Task: estimate the B1WC result for AsAt₃ (space group R3̄).
Answer: calculated energy gap 2.49 eV

Task: estimate the HSE12s result for Ge3S2Se4 (space group P-3m1) (remark: doubtful).
Answer: calculated energy gap 0.25 eV

Q: What does r²SCAN give for NaBa4CuC2O10 (space group I-42m) (at 6 GPa)?
A: The calculated energy gap is 1.66 eV.

Task: estimate the WC result for ordered Ge₀.₅Si₀.₅O₂ (space group Cmmm) ((010) biaxial strain, ε = +1.6%).
Answer: calculated energy gap 2.50 eV

Q: What does HSE give for CaPb₄Se₂S₃ (space group C2/m)?
A: The calculated energy gap is 1.51 eV.

Q: What does HSE give for LuBiO₃ (space group R3̄)?
A: The calculated energy gap is 3.70 eV.

Q: What does HSE give for BaCuP (space group P6₃/mmc) (remark: doubtful)?
A: The calculated energy gap is 0.39 eV.

Task: estimate the HSE result for GaAl₂P₂Sb (space group Imm2).
Answer: calculated energy gap 1.48 eV

Task: estimate the r2SCAN+rVV10 result for MnHfF₆ (space group R3̄) (remark: doubtful: it relaxed to a cell whose proportions differ from the given one's by over 8%).
Answer: calculated energy gap 4.03 eV

Task: estimate the r2SCAN+SOC result for Be₂Cd₃STe₄ (space group Imm2).
Answer: calculated energy gap 1.36 eV

Q: What does HISS give for Cu₆ZnAl (space group P6̄m2)?
A: The calculated energy gap is 0.00 eV.

Task: estimate the WC result for Cu2CdVS2Se2 (space group Fmm2) (on the lattice of Cu2CdSnS2Se2).
Answer: calculated energy gap 0.00 eV

Task: estimate the DFT-LDA result for In₇P₂As₃Sb₂ (space group R3m) (uniaxial [11̄00] strain of -2.25%).
Answer: calculated energy gap 0.00 eV

Task: estimate the HSE result for ordered GaP₀.₂Sb₀.₈ (space group Imm2) (lattice fixed to that of In₅PSb₄).
Answer: calculated energy gap 0.00 eV

Q: What does HSE give for TaWSe2Te2 (space group P3m1) (+0.5% biaxial strain in the (0001) plane)?
A: The calculated energy gap is 0.00 eV.

Task: estimate the B1WC result for chalcopyrite Ga₀.₅Al₀.₅As (space group I4̄2d).
Answer: calculated energy gap 2.07 eV